Computed values

crystal & space group & system & theory & remark & top zone-centre optical mode [1/cm] \\
\hline
TiW & Fd-3m & on the lattice of VW & PET-OMAD-S (machine-learned potential) & without LO-TO splitting & 306 \\